{"formula": "monoclinic Ag2 Al1 Bi1 Se4", "sg": "C2/m", "xc": "DFT (PBEsol)", "formation enthalpy [eV per atom]": -0.35}
{"formula": "rhombohedral Li1 Sc1 Se1 Te1", "sg": "R3m", "xc": "SCAN+rVV10", "formation enthalpy [eV per atom]": -1.28}